Computed values

r2SCAN gives the Cu<sub>5</sub>AgNi<sub>2</sub> (110) surface (Pmm2, no. 25) (4.2 Å film) an electron work function of 4.91 eV.